DFT results

[PBEsol on HSE06 geometries] 3C-silicon carbide, Si self-interstitial (Siᵢ), 3C polytype, charge +3, spin 1/2, about C3v symmetry, nucleus: C with 4 Si at 1.87 to 1.91 Å, 4.73 Å from the atom with the most spin, mean of 3 alike (remark: the cell is far too small for this state): isotropic ¹³C hyperfine coupling constant = 22.0 MHz, anisotropic ¹³C HFC A_aniso (A∥ = A_iso + 2A_aniso) = 0.04 MHz, local spin population from Voronoi analysis = 0.004 electrons